| Crystal | Symmetry | Method | Result |
|---|---|---|---|
| Rb$_{3}$WO$_{3}$F$_{3}$ | #146 | HISS | volume 19.2 Å³/atom |
| lithium gallium telluride | #156 | r2SCAN+rVV10 | formation energy -0.32 eV/atom |